TiSi2O6 (space group C2); G₀W₀@r2SCAN; calculated direct bandgap Eg,dir (G0W0 with SOC): 7.79 eV; calculated Eg,dir − Eg (G0W0+SOC): 0.08 eV
LiMgInSe3 (space group Cm); G₀W₀@r2SCAN (with r2SCAN's spin-orbit coupling added); calculated direct bandgap Eg,dir (G0W0 with SOC): 3.20 eV; calculated Eg,dir − Eg (G0W0+SOC): 0.00 eV
In5P3S3 (space group Pmm2); G₀W₀@r2SCAN (with r2SCAN's spin-orbit coupling added); calculated direct bandgap Eg,dir (G0W0 with SOC): 1.87 eV; calculated Eg,dir − Eg (G0W0+SOC): 0.00 eV
xenotime-type ScAsO4; G₀W₀@r2SCAN (with r2SCAN's spin-orbit coupling added); calculated direct bandgap Eg,dir (G0W0 with SOC): 6.88 eV; calculated Eg,dir − Eg (G0W0+SOC): 0.00 eV
ZnIn2S4 (space group R3m); G₀W₀@r2SCAN (with r2SCAN's spin-orbit coupling added); calculated direct bandgap Eg,dir (G0W0 with SOC): 1.31 eV; calculated Eg,dir − Eg (G0W0+SOC): 0.00 eV
MgZn2S3 (space group Cmc21); G₀W₀@r2SCAN (with r2SCAN's spin-orbit coupling added); calculated direct bandgap Eg,dir (G0W0 with SOC): 4.33 eV; calculated Eg,dir − Eg (G0W0+SOC): 0.00 eV
Rb2Hg3Se4 (space group Ibam); G₀W₀@r2SCAN (with r2SCAN's spin-orbit coupling added); calculated direct bandgap Eg,dir (G0W0 with SOC): 2.56 eV; calculated Eg,dir − Eg (G0W0+SOC): 0.07 eV
In2Si2O7 (space group Fd-3m); G₀W₀@r2SCAN (with r2SCAN's spin-orbit coupling added); calculated direct bandgap Eg,dir (G0W0 with SOC): 4.87 eV; calculated Eg,dir − Eg (G0W0+SOC): 0.52 eV
SrZn(SeO3)2 (space group P21/c); G₀W₀@r2SCAN (with r2SCAN's spin-orbit coupling added); calculated direct bandgap Eg,dir (G0W0 with SOC): 7.19 eV; calculated Eg,dir − Eg (G0W0+SOC): 0.02 eV
In3AsO7 (space group C2221); G₀W₀@r2SCAN (with r2SCAN's spin-orbit coupling added); calculated direct bandgap Eg,dir (G0W0 with SOC): 3.08 eV; calculated Eg,dir − Eg (G0W0+SOC): 0.27 eV
monoclinic GeP (space group C2/m); G₀W₀@r2SCAN (with r2SCAN's spin-orbit coupling added); calculated direct bandgap Eg,dir (G0W0 with SOC): 1.41 eV; calculated Eg,dir − Eg (G0W0+SOC): 0.20 eV
pyrochlore La2Hf2O7 (space group Fd-3m); G₀W₀@r2SCAN (with r2SCAN's spin-orbit coupling added); calculated direct bandgap Eg,dir (G0W0 with SOC): 6.40 eV; calculated Eg,dir − Eg (G0W0+SOC): 0.00 eV